First-principles data

Formula  Space group  Method  Formation energy from the elements [eV atom⁻¹]
Sc3Ni2AgAl3  P-62m  DFT (r2SCAN)  -0.51